DFT results

- Pd2AsSe in P21/c: r²SCAN electrons per atom (filled shells, Se 4p) 4.4, band centre from the Fermi level (filled shells, Se 4p) -3.90 eV
- LaAgSn in #62: r²SCAN volume 26.6 Å³ per atom
- KBa2RhH8 in P-3m1: r²SCAN hole mass (in the ab plane) 0.54 m_e, hole mass (along c) 0.76 m_e
- ZnAuTe2 in #122: r2SCAN+rVV10 mean Bader basin volume (Zn) 17.1 Å³, mean Bader basin volume (Au) 28.0 Å³, mean Bader basin volume (Te) 34.9 Å³
- GdAgZnP2 in #156: r²SCAN net magnetic moment 0.00 μB per atom
- MnSnGeCl6 in #163: r2SCAN+U+rVV10 shifted to the HSE06 gap onset of direct absorption at 1 per μm 3.35 eV, theoretical onset above band gap 0.07 eV, onset of direct absorption at 10 per μm 3.86 eV, direct absorption at 589 nm 0.00 per μm, efficiency of an ideal solar cell 0.5 μm thick by direct absorption 2.0 %
- Sc7As3 in #186: r²SCAN states at the Fermi level per eV per atom of its element (Sc 3d) 0.59, states at the Fermi level per eV per atom of its element (As 4s) 0.003, states at the Fermi level per eV per atom of its element (As 4p) 0.032
- Co3CuSb12 in #148: r²SCAN bulk modulus 83 GPa